DFT-HSE06 run on Sn2Si4GeC (space group No. 35) (remark: doubtful: it includes the strain energy of another functional's geometry) finished: formation energy from the elements = 0.37 eV per atom
BEEF-vdW run on Hf3CB2 (space group No. 139) finished: formation energy from the elements = -0.60 eV per atom
SCAN+rVV10 run on InRhIrTi (space group No. 119) finished: average volume per atom = 15.2 Å³/atom
CHGNet 0.3.0 (machine-learned potential) run on Rh2TaMg (space group No. 225) finished: softest optical mode frequency at q = 0 (negative if unstable) = 82.61 cm⁻¹